crystal  space group  method  result
BaPbZr2O6  Pmm2  MS2  calculated largest E_g near the Fermi energy 3.678 eV; calculated electronic gap between occupied and empty levels 3.678 eV
Se1 Te1 Zn2  P3m1, #156  GGA-PBEsol  harmonic average of the effective mass of holes over crystal directions 0.204 m_0; Voigt–Reuss–Hill shear modulus 25.11 GPa; Hill-averaged Young's modulus 65.56 GPa; C11 91.15 GPa; C12 41.58 GPa